Computed values

Crystal	Space group	Case	Theory	Result
SnZr2HfS8	Cm, No. 8	freestanding sheet, thickness of 2 layers	r2SCAN+D3(BJ)	nearest-neighbor distance averaged over all atoms 2.542 Å; out-of-plane distance between the outermost atoms 8.979 Å; average spacing between adjacent layers 5.925 Å
InLiSe2(010) surface	Pna21, No. 33	17.1 Å thin film	PBE	nearest-neighbor distance averaged over all atoms 2.561 Å; film thickness t from the outermost nuclear positions 15.45 Å; shortest interatomic distance 2.467 Å
SnAgAu2(11-20) surface	P-6m2, No. 187	6.3 Å thin film	PBEsol	nearest-neighbor distance averaged over all atoms 2.738 Å; film thickness t from the outermost nuclear positions 4.431 Å; shortest interatomic distance 2.710 Å
Zn2BeS2Se(010) surface	Imm2, No. 44	22.2 Å thin film	r2SCAN	nearest-neighbor distance averaged over all atoms 2.198 Å; film thickness t from the outermost nuclear positions 20.52 Å; shortest interatomic distance 2.078 Å
MoW2SiGe5(001) surface	C2, No. 5	20.2 Å thin film	PBEsol	nearest-neighbor distance averaged over all atoms 2.551 Å; film thickness t from the outermost nuclear positions 18.28 Å; shortest interatomic distance 2.415 Å
GaNi3	-	(111) slab, roughly 8 Å in thickness, outermost Ga sites occupied by Al	PBEsol	nearest-neighbor distance averaged over all atoms 2.454 Å; out-of-plane distance between the outermost atoms 6.222 Å; distance from a substituted site to the nearest host atom in the film 2.498 Å
InGaBAs3	P3m1	(11-20) surface, 3.9 Å film	PBE	nearest-neighbor distance averaged over all atoms 2.252 Å; film thickness t from the outermost nuclear positions 2.835 Å; shortest interatomic distance 2.003 Å
GaAlN2	P3m1	(11-20) surface, 4.8 Å film	PBE	nearest-neighbor distance averaged over all atoms 1.857 Å; film thickness t from the outermost nuclear positions 3.317 Å; shortest interatomic distance 1.792 Å